FeB-type lanthanum monosilicide, (001) face, film thickness 8.9 Å by LDA → mean distance to the nearest neighbour 2.743 Å, distance between the film's outermost nuclei 7.209 Å, shortest distance between two atoms 2.433 Å
Cu4Ni in C2/m, (100) face, film thickness 7.1 Å by LDA → mean distance to the nearest neighbour 2.416 Å, distance between the film's outermost nuclei 6.222 Å, shortest distance between two atoms 2.392 Å
TiTaRu2 in P4/mmm, (110) surface, 6.5 Å film by PBEsol → mean distance to the nearest neighbour 2.631 Å, distance between the film's outermost nuclei 4.445 Å, shortest distance between two atoms 2.583 Å
ordered In0.5Ga0.5As in R3m, (11-20) face, film thickness 10.6 Å by PBE → mean distance to the nearest neighbour 2.542 Å, distance between the film's outermost nuclei 9.316 Å, shortest distance between two atoms 2.449 Å
Zn3SSe2 in Cmc21, (100) face, film thickness 5.9 Å by r²SCAN → mean distance to the nearest neighbour 2.355 Å, distance between the film's outermost nuclei 4.208 Å, shortest distance between two atoms 2.328 Å
AgLi2P in P63/mmc, (0001) face, film thickness 3.8 Å by PBE → mean distance to the nearest neighbour 2.487 Å, distance between the film's outermost nuclei 2.462 Å, shortest distance between two atoms 2.462 Å
GaIn2N2As in P3m1, (11-20) face, film thickness 3.6 Å by PBEsol → mean distance to the nearest neighbour 2.051 Å, distance between the film's outermost nuclei 3.320 Å, shortest distance between two atoms 1.849 Å
ZnRuB4 in Pmm2, (110) face, film thickness 4.9 Å by PBE → mean distance to the nearest neighbour 1.834 Å, distance between the film's outermost nuclei 3.122 Å, shortest distance between two atoms 1.641 Å
In2SeS in P63mc, sheet, 3 layers by PBE+D3(BJ) → mean distance to the nearest neighbour 2.595 Å, height between the outermost atoms 21.73 Å, mean spacing of the layers 8.229 Å
SnSSe in P21/m, sheet, 1 layer by PBE+D3(BJ) → mean distance to the nearest neighbour 2.627 Å, height between the outermost atoms 3.413 Å, lattice constant a 3.744 Å, lattice constant b 12.92 Å
SrSi2 in P4332, (001) surface, 8.1 Å film by PBEsol → mean distance to the nearest neighbour 2.622 Å, distance between the film's outermost nuclei 6.908 Å, shortest distance between two atoms 2.339 Å
Pb3BrCl5, sheet by PBE → mean distance to the nearest neighbour 2.951 Å, height between the outermost atoms 3.210 Å, lattice constant a 7.606 Å, mean distance from Br to its 3 nearest neighbours 3.076 Å, mean distance from Cl to its 3 nearest neighbours 2.938 Å
Ta3Ge5Si in C2, (001) face, film thickness 6.8 Å by PBE → mean distance to the nearest neighbour 2.662 Å, distance between the film's outermost nuclei 4.894 Å, shortest distance between two atoms 2.554 Å
Hg2Th, (11-20)-oriented slab, ≈7 Å thick, Hg → In substitution at the outermost Hg sites by PBEsol → mean distance to the nearest neighbour 3.016 Å, height between the outermost atoms 5.272 Å, distance from a replaced site to the nearest atom of the rest of the film 2.923 Å
hexagonal gallium monotelluride in P63/mmc, 2D sheet, 2-layer by PBE+D3(BJ) → mean distance to the nearest neighbour 2.561 Å, height between the outermost atoms 13.38 Å, mean spacing of the layers 8.369 Å
Mn2LaGe2 in I4/mmm, (101) face, film thickness 11.4 Å by PBE → mean distance to the nearest neighbour 2.562 Å, distance between the film's outermost nuclei 10.44 Å, shortest distance between two atoms 2.402 Å